r2SCAN+DMFT at 600 K with a fixed double counting run on MgTi3N (Pm-3m) finished: proportion of states on the magnetic ions at the poorer edge of the DMFT band gap, defined as 0 if the gap is absent or set by a broad band = 0.00 %
r2SCAN+U+rVV10 run on SnVO₂ (No. 7) (remark: the magnetic order is undecided) finished: net spin moment = 0.12 Bohr magnetons per atom
r²SCAN run on CuAlW₂N₄ (No. 58) finished: incompressibility = 302 GPa
LAK run on Na₄Al₄Si₁₉ (No. 161), no spin finished: enthalpy of formation = 0.03 eV/atom
r2SCAN+rVV10 run on TeS2 (P-3m1) finished: net spin moment = 0.00 Bohr magnetons per atom
r²SCAN run on FeGa₄Al (No. 140) finished: incompressibility = 88 GPa
r²SCAN run on RuAl₂Sn₄ (No. 51) finished: net spin moment = 0.00 Bohr magnetons per atom
r2SCAN+rVV10 run on ScMnInBi₃ (No. 127) finished: maximum on-site magnetic moment = 3.84 μB, μ0M = 0.00 T, Fermi-level spin polarization magnitude = 0.00 %, energetic preference for ferromagnetism over the lowest-lying alternative ordering = -128 meV per magnetic atom